Simulation summary

MoB in I41/amd, wavelength: 1240, thickness: 10
functional: DFT-r2SCAN
b*: 9
chroma √(a*² + b*²): 9
α_sol (flat surface): 35 %
visible light transmittance of a film 10 nm thick: 18 %
hyperbolic window width ΔE: 0.00 eV
polarization contrast in reflectance at 1240 nm: 5 points

Ga₂O₁₃Ti₆ in C2/m
functional: r²SCAN with independent particles and HSE06's gap
Abbe value: 13.6
spread in the absorption edge across light polarizations: 0.51 eV
independent-particle electronic dielectric constant: 5.40
maximum theoretical power conversion efficiency (PCE) of a solar absorber layer 500 nm thick: 5.3 %
abs. coeff. (589 nm): 0.00 per μm